Computed values

Formula, Case, Functional, Bader charge of Sr [e], Shortest Sr–S distance d_min [angstrom]
isolated Sr atom on free-standing monolayer 1H-MoS₂ containing a tilt grain boundary of misorientation angle 21.8° made of 5- and 7-membered rings with S-S homoelemental bonds, where it lands, r2SCAN+rVV10, 1.58, 2.79